NbTa3W5 (space group Imm2) / r²SCAN-L (remark: doubtful: it includes the strain energy of another functional's geometry) / E_mix (ref. Nb4W5 and Ta4W5, both I4/mmm): 0.228 meV per atom